Computed values

B3C6P2N (#1)
functional: WC
remark: doubtful: it includes the strain energy of another functional's geometry
E_mix (ref. BC2N and BC2P, both Pmm2): 104.0 meV/atom

B3C6PN2 (#1)
functional: HSE03
remark: doubtful: it includes the strain energy of another functional's geometry
E_mix (ref. BC2N and BC2P, both Pmm2): 119.7 meV/atom